According to DFT (r2SCAN), Al3Zn2 (No. 166) (remark: doubtful: two programs disagree under PBEsol) has a c of 34.03 Å.
At the r²SCAN+rVV10 level, GeP (P-3m1) (remark: doubtful) shows a c of 7.586 Å.